Compound; Symmetry; Case; Theory; Remark; Result; experiment
Hf₂WAl₃; R3̄m; -; AM05; -; formation energy per atom -0.3 eV/atom; -
2H-WS₂; -; -3% uniaxial deformation along [11̄00]; GFN1-xTB (tight binding); doubtful: it relaxed to a cell whose proportions differ from the given one's by over 8%; calculated smallest direct gap 2.118 eV; unstrained WS2 (P63/mmc): smallest direct gap 1.98 eV (300 K, A exciton transition energy, exciton binding not added)
Mn2Ge; P63/mmc; +3% shear strain between [0001] and [11-20]; LDA; -; magnetic moment 1.6 μB per atom; -
Li₂CdI₄; P4̄2m; (001) biaxial strain, ε = +1.2%; SevenNet-0 (machine-learned potential); -; mean atomic volume 39 Å³/atom; -
Ta₂MoLi; P4/mmm; lattice fixed to that of Ta₂MoZn; HSEsol; -; calculated band-gap energy 0.0 eV; -
GdCuO₂; P6₃/mmc; -; MACE-MPA-0 (machine-learned potential); -; bulk modulus K 120 GPa; -
RbTaSI4; C2; -; LDA; -; mean atomic volume 34 Å³/atom; -
KCd2InSe2S2; Fmm2; -; PET-OMat-S+D3(BJ) (machine-learned potential); -; formation energy per atom -0.7 eV/atom; -
K₂LiYI₆; Fm3̄m; -; WC; -; formation energy per atom -1.7 eV/atom; -
TiTaN; P4/nmm; -; PBEsol; -; "phonon-limited basal-plane resistivity at 300 K 25.33 micro-ohm cm; c-axis ρe-ph at 300 K 52.98 micro-ohm cm; electron-phonon coupling strength λ 0.404; electron MFP at 300 K 5.180 nm"; -
Cs₄H₄TeS₃; Cm; -; DD-PBE0; -; calculated smallest direct gap 3.235 eV; -
Na₂Ga₂O₂SSe; Pm; (001) biaxial strain, ε = +2%; MACE-MPA-0 (machine-learned potential); -; "ΔE vs. the undeformed cell 4.117 meV/atom; average in-plane stress (tensile positive) 1.628 GPa"; -
Al3P2As; P3m1; +2.25% biaxial strain in the (0001) plane, other dimensions held; ωB97X; -; calculated band-gap energy 6.6 eV; -
TaRuIrCo; Pmmm; -; LAK; -; "electronic DOS in a window of about ±0.2 eV centered on the Fermi energy 0.772 states/eV per atom; average Fermi velocity 3.902 10⁵ m/s"; -
NbMo₂Al₉; Fmmm; -; rev-vdW-DF2; -; mean atomic volume 15 Å³/atom; -
Ag2CdSiSeTe3; Cm; -3.6% biaxial strain in the (100) plane; r2SCAN; -; lowest optical phonon frequency at Γ (imaginary shown as negative) 16.06 cm-1; -